DFT results

HSE06 on r2SCAN geometries run on P42/mnm SnO2 with [Se_Sn] = 1.1×10²¹ cm⁻³ (4.17% of Sn sites), neutral dopants arranged periodically, fixed undoped r2SCAN cell, without spin-orbit interaction (remark: not checked against measurements) finished: shift of the valence band edge on doping (aligned at the host's cores) = 0.006 eV, spectral weight kept by the valence band edge = 100 %, share of the valence band edge on Se = 0.0 %
LAK on r2SCAN geometries run on amorphous In-Zn oxide (In:Zn = 1:1), O atom (bonded to 3 In and 1 Zn at 2.05 to 2.40 Å), defect-free, quenched sample 5 (remark: such values missed their lab check; a learned potential made the glass) finished: quadrupole coupling C_Q of ¹⁷O = 3.54 MHz
PBEsol run on Ru in P63/mmc, #194, alternating A- and B-type close-packed steps on the (0001) surface, stepped (01-14) surface, unreconstructed, one-layer-high steps alternating between two types, terraces 4.7 Å wide, Ru coordinated 9-fold within 3.15 Å finished: outward displacement from the bulk site (normal to the vicinal surface) = -0.07 Å, mean change in its bond lengths from the bulk = -1.7 %, centre of its occupied d states (relative to the Fermi level) = -2.88 eV
LDA run on Hf0.5Zr0.5O2 (polar orthorhombic Pca2₁) doped with Lu on 6.25% of the cation sublattice and charge-balanced by vacancies on 1.56% of O sites, Hf15Zr15Lu2O63 SQS supercell, one configuration, matched to the polar phase's (111) plane at 0% biaxial strain, own lowest-energy orientation (remark: not checked against measurements) finished: shortest edge of the pseudocubic cell = 5.008 Å, middle edge of the pseudocubic cell = 5.044 Å, longest edge of the pseudocubic cell = 5.196 Å
HSE06 on r2SCAN+rVV10 geometries run on P-3m1 hexagonal La2O3 (01-11) film, free-standing, 6 cation layers, +2% biaxially strained bare slab, indexed to a 3.9 × 3.9 × 6.1 Å cell (remark: this method missed its lab check; the k-mesh can miss a band edge) finished: ionisation energy (from the bulk band edge, mean of both faces) = 5.71 eV
rev-vdW-DF2 run on clean Ni(111), ordered monolayer of the alcohol C4H10O (R-OH → RO* + ½ H2, R = butyl), 3.85 molecules/nm², 1 per cell (remark: not checked against measurements; uncertain by about 0.2 μB) finished: change in the ferromagnetic slab's spin moment on coating = 0.2 μB per molecule
r2SCAN+rVV10 run on clean Si(001)-2×1 with its top two layers of Ge, neutral Te atom on Si's site, 2.36 nm² surface cell (remark: its electronic state is in doubt) finished: mean length of the Te atom's bonds to the host (in the fourth atomic layer (between the dimer rows)) = 2.66 Å
transition-state theory on PBEsol with r2SCAN+rVV10's prefactor run on isolated Au adatom on Ir(111) under 3% biaxial tensile strain (remark: not checked against measurements) finished: rate per path of hopping in the easiest direction (25 °C) = 7.4e+08 s⁻¹, rate per path of hopping in the easiest direction (100 °C) = 3.3e+09 s⁻¹, rate per path of hopping in the easiest direction (250 °C) = 1.8e+10 s⁻¹, rate per path of hopping in the easiest direction (400 °C) = 4.7e+10 s⁻¹
HSE06 ΔSCF on r2SCAN+rVV10 geometries run on hydroxyl-covered monoclinic HfO2(-111) with OH densities of 2.3 nm⁻² (terminal) and 2.3 nm⁻² (bridging), C atom (in CH3Cl2Si; bonded to 3 H and Si) of reacted SiMeCl3 (split into CH3Cl2Si (on Hf and O) and Cl (on Hf)), θ = 0.76 nm⁻² (remark: its lab check passed, but had no case like this; other products may be lower) finished: core-level C 1s binding energy (from the vacuum level of the adsorbate-free surface, calibrated to one measured line) = 289.57 eV
r2SCAN run on Y segregated at the Σ5 (310)[001] symmetric tilt grain boundary in fcc Cu, one impurity atom per 0.81 nm² (remark: this method missed its lab check) finished: segregation energy from a substitutional site in bulk Cu (negative if bound) (most stable site) = -2.26 eV
rev-vdW-DF2 run on β-Si3N4(0001) with 6.0 NH2 and 6.0 NH per nm², band of the symmetric N-H stretch of weakly hydrogen-bonded NH2 bonded to Si (2 modes per cell) at the reacting site after the step N-H* + HfBr4 → N-HfBr3* + HBr, 1.5 nm² cell (remark: such values missed their lab check in r2SCAN+rVV10; the product may have lower forms) finished: harmonic wavenumber (intensity-weighted mean) = 3356 cm-1
RPBE//r2SCAN+rVV10 run on H-capped GaP(001)-2×2, reaction Ga(C2H5)3(g) + H* → Ga(C2H5)2* + C2H6(g) (exchange with a surface group; the molecule's C atom bonds to the surface group's H atom, and the rest of the molecule stays on the surface) at a surface P atom, 1 H/dimer, cell area 1.18 nm² (remark: not checked against measurements; includes a rearrangement after desorption) finished: overall barrier (largest rise from any state to a later one, desorption included) = 0.95 eV
r2SCAN run on interstitial gallium near the interface between amorphous HfO2 and the underlying amorphous In3GaZn2O8, 0.6 Å into the amorphous In3GaZn2O8 from interface 2, bonded to 6 O at charge +3, Fermi level at the VBM of amorphous In3GaZn2O8, against α-Ga (remark: one site in one model; includes a wider rearrangement of the stack; not converged with the cell's size; not checked against measurements) finished: formation energy (charge +3) = -5.47 eV
HISS + one-dimensional multiphonon theory with HSE06 coupling run on rutile SnO2, aluminum substitutional on tin (AlSn), spin state with total moment 1 μB for defect charge 0 and 0 μB for defect charge -1 (remark: the carrier changes its orbital on the way; from an extrapolated curve; near or past the s-wave limit, so it only shows fast capture; such values missed their lab check badly, and real capture can be far faster) finished: direct multiphonon capture cross-section at 300 K (hole capture at charge -1) = 3.3e-12 cm²
r2SCAN+rVV10//rev-vdW-DF2 run on elementary step Si2H6* → SiH3SiH2* + H* on F-covered Mo(321) with 10.8 preadsorbed F atoms per nm², surface cell area 1.11 nm² (remark: the same calculation in rev-vdW-DF2 missed its lab check on clean surfaces' barriers; an adsorbed state may be short-lived; the saddle is mainly another motion than the bond's breaking; the top lies below the separated reactants or products) finished: reverse activation barrier from the separately adsorbed products = -0.02 eV
r2SCAN+rVV10 run on polar Pca2_1 ZrO2(111) slab between the (0001) faces of two ruthenium electrodes shorted together, 8 cation planes thick, hcp Ru strained to fit the film, abrupt single-domain model, polarization counted from cubic fluorite, planes counted from the interface that the polarization points away from (remark: not checked against measurements) finished: density of states at the Fermi level in cation plane 1 = 0.088 per eV per cation, density of states at the Fermi level in cation plane 2 = 0.0047 per eV per cation, density of states at the Fermi level in cation plane 3 = 0.00025 per eV per cation, density of states at the Fermi level in cation plane 4 = 1.7e-05 per eV per cation, density of states at the Fermi level in cation plane 5 = 1.6e-05 per eV per cation, density of states at the Fermi level in cation plane 6 = 0.00031 per eV per cation
HSE06 at r2SCAN's lattice run on β-Ga2O3, oxygen–sulfur complex (O_{i}–S_{O}), O site with CN = 3, q = 0, Cs defect geometry finished: bond length O-S (at the defect) = 1.541 Å
DD-r2SCAN + one-dimensional multiphonon theory with HSE06 coupling run on alpha-quartz SiO2 in P3221, C on O's site next to a vacancy of O, net spin 1 μB at charge +1 and 2 μB at charge 0 (remark: the spin is unsure; a lower electronic state was found; the carrier changes its orbital on the way; from an extrapolated curve; depends on where the coupling is taken; such values missed their lab check badly, and real capture can be far faster) finished: direct multiphonon capture cross-section at 300 K (electron capture at charge +1) = 5.1e-16 cm²
r2SCAN run on amorphous Ga-Zn oxide (Ga:Zn = 2:1), O atom (bonded to 2 Ga and 1 Zn; 3.73 Å from the defect) at an O vacancy (charge 0; the missing O was bonded to 3 Ga; nearest metals Ga at 1.6 Å, Ga at 1.7 Å, Zn at 3.4 Å, Zn at 3.4 Å and Ga at 3.5 Å) (remark: such values missed their lab check; a learned potential made the glass; includes a lasting rearrangement of the glass) finished: quadrupole coupling C_Q of ¹⁷O = 4.74 MHz, field-gradient asymmetry η = 0.17
r2SCAN+rVV10 run on polar Pca2_1 HfO2(001) slab between the (0001) faces of two ruthenium electrodes shorted together, 8 cation planes thick, hcp Ru strained to fit the film, abrupt single-domain model, polarization counted from cubic fluorite, polarized from bottom to top, with one O moved from the film's outermost layer into the electrode at the bottom interface, one per 79 Å², neutral cell (remark: not checked against measurements; the electrode is strained by up to 6.4%; the moved atom left the layer that it was put in) finished: distance from the emptied site to the nearest Ru (after relaxation) = 1.84 Å, distance from the emptied site to the nearest O (after relaxation) = 2.12 Å, distance from the emptied site to the nearest Hf (after relaxation) = 2.22 Å, distance from the moved O to the nearest Ru (after relaxation) = 1.98 Å, distance from the moved O to the nearest O (after relaxation) = 2.50 Å
r2SCAN run on NbN (niobium nitride) in P-6m2, #187, rhenium diffusion via vacancies, Nb-site substitutional–vacancy pair, vacancy also on the Nb site finished: Bader charge of Re (in the lowest state) = 1.13 e, magnetic moment of Re (in the lowest state) = 0 μB, relaxation volume (in the lowest state) = -7.2 Å³, shortest Re-N distance (in the lowest state) = 2.18 Å
PBEsol + harmonic transition-state theory on rescaled r2SCAN geometries and vibrations run on RuO2 (ruthenium oxide) in P42/mnm, #136, diffusion of interstitial phosphorus, fast-diffusion direction, parallel to the (001) plane (remark: not checked against measurements; run without spin, though r2SCAN would give the crystal moments; one saddle of the network is mostly a move of host atoms, with an assumed prefactor; a lower path may have been missed; most of the impurity would be trapped at vacancies, so a measured diffusivity would be lower) finished: log10 of the diffusivity in m²/s (100 °C) = -31.2, log10 of the diffusivity in m²/s (400 °C) = -20.4, log10 of the diffusivity in m²/s (800 °C) = -15.3, activation energy of diffusion (Arrhenius slope at 400 °C) = 1.84 eV, log10 of the diffusion prefactor D0 in m²/s (400 °C) = -6.7
r2SCAN run on amorphous indium gallium zinc oxide with an atomic ratio of In:Ga:Zn = 2:1:3, In atom (with a share of the trapped electrons; neighbours O at 2.10, 2.30, 2.30, 2.39 and 2.43 Å; nearest metal In at 2.73 Å; 1.76 Å from the defect) at an O vacancy with one H 2.2 Å away (charge -1; as H on metal; the missing O was bonded to 1 Ga and 2 Zn; the metals nearest to the vacant site are In at 1.6 Å, In at 1.8 Å, Ga at 2.5 Å, Zn at 2.6 Å and Zn at 3.2 Å) (remark: not checked against measurements; a learned potential made the glass; the structure isn't a minimum in HSE06; metals trap two of the electrons, and in HSE06 such forms are almost never as stable as charge +1; includes a lasting rearrangement of the glass; without the cell's charged background, about 0.2 eV higher per unit of positive charge; with the core hole its sign may differ) finished: initial-state In 1s binding-energy shift (relative to its element's mean in the defect-free film) = 0.29 eV, initial-state In 1s binding-energy shift (relative to the same atom without the defect) = 0.21 eV
rev-vdW-DF2 run on Si3H8* → SiH3SiH2SiH2* + H* on Cl-precovered, Si-terminated tetragonal WSi2(112) (8.0 Cl/nm²), surface cell area 1.24 nm² (remark: this method missed its lab check on clean surfaces' barriers; the layer has a lower arrangement that the search missed; the surface itself rearranges; counts from the reactant's rearranged layer; the top may be too high, as its layer is in a higher form than the reactant's; may include a further rebuilding of the surface; it binds differently on the clean surface) finished: energy of the transition state less that on the clean surface, both relative to the gas = 0.51 eV